DFT results

ThPtGa3 (I4mm) was studied in r²SCAN+rVV10, where its theoretical density equals 11.03 g/cc, its formation energy ΔE_cp relative to the most competing phases equals -41 meV/atom, its atomization energy per atom equals 5.18 eV atom⁻¹ and its D(E_F) equals 0.23 per eV per atom.

Ba6IrAu (C2/m) was studied in r²SCAN, where its theoretical density equals 4.87 g/cc, its formation energy ΔE_cp relative to the most competing phases equals -2 meV/atom, its atomization energy per atom equals 3.19 eV atom⁻¹ and its D(E_F) equals 0.80 per eV per atom.

MgCd3S4 (P-4m2) was studied in r²SCAN, where its theoretical density equals 4.13 g/cc, its formation energy ΔE_cp relative to the most competing phases equals 10 meV/atom and its atomization energy per atom equals 3.10 eV atom⁻¹.

Within r²SCANh, PbHo5Te5 (C2/m) is found to have a theoretical density of 8.03 g/cc and a formation energy ΔE_cp relative to the most competing phases of -11 meV/atom.

Mg7Pd2Ga2 (C2/m) was studied in r²SCAN, where its theoretical density equals 4.24 g/cc, its formation energy ΔE_cp relative to the most competing phases equals 64 meV/atom, its atomization energy per atom equals 2.67 eV atom⁻¹ and its D(E_F) equals 0.30 per eV per atom.

Within r²SCAN+rVV10, 2H-barium nickelate (P6₃/mmc) is found to have a theoretical density of 6.23 g/cc, a formation energy ΔE_cp relative to the most competing phases of -111 meV/atom and an atomization energy per atom of 5.14 eV atom⁻¹.

Ca₃Cu₁₂CdSn₁₆O₄₈ (Fm3̄) was studied in HSE06, where its theoretical density equals 6.78 g/cc and its formation energy ΔE_cp relative to the most competing phases equals 27 meV/atom.

Within r²SCAN, Sc₂PtSi₃ (Amm2) is found to have a theoretical density of 5.99 g/cc, a formation energy ΔE_cp relative to the most competing phases of 308 meV/atom, an atomization energy per atom of 5.25 eV atom⁻¹ and a D(E_F) of 0.38 per eV per atom.

Sc2SbI2 (R-3m) was studied in r²SCAN+rVV10, where its theoretical density equals 5.11 g/cc, its formation energy ΔE_cp relative to the most competing phases equals -33 meV/atom, its atomization energy per atom equals 4.12 eV atom⁻¹ and its D(E_F) equals 0.37 per eV per atom.

Within r²SCAN+rVV10, AgAl₃As₂Te₂ (P4̄m2) is found to have a theoretical density of 4.69 g/cc, a formation energy ΔE_cp relative to the most competing phases of 33 meV/atom and an atomization energy per atom of 3.66 eV atom⁻¹.

CdAu₂GeTe₂S₂ (C2) was studied in r²SCAN+rVV10, where its theoretical density equals 7.16 g/cc, its formation energy ΔE_cp relative to the most competing phases equals 131 meV/atom and its atomization energy per atom equals 3.18 eV atom⁻¹.

Tb₃Pt₂In₃ (P6̄2m) was studied in r²SCAN, where its theoretical density equals 10.76 g/cc, its formation energy ΔE_cp relative to the most competing phases equals 18 meV/atom and its D(E_F) equals 0.56 per eV per atom.